{"compound": "FeIn2SnO6", "space_group": "R-3", "system": "no spin", "method": "HSE06 hybrid DFT", "remark": "doubtful", "calculated bandgap [eV]": 0.2}
{"compound": "Y2Ni3ZnGe4", "space_group": "P-4m2", "method": "N12", "DOS near EF (about ±0.2 eV) [states/eV per atom]": 0.385}